First-principles data

| crystal | space group | functional | calculated band gap Eg [eV] |
|---|---|---|---|
| HF4N | P2_1 | DD-r2SCANH | 13.92 |
| ternary skutterudite Rh2Ge3S3 | R-3 | r2SCAN meta-GGA | 0.76 |
| Na2BeH4 | P21/m | HSE06 hybrid DFT | 5.70 |
| CsMoO6As | Fddd | PBE0 | 5.06 |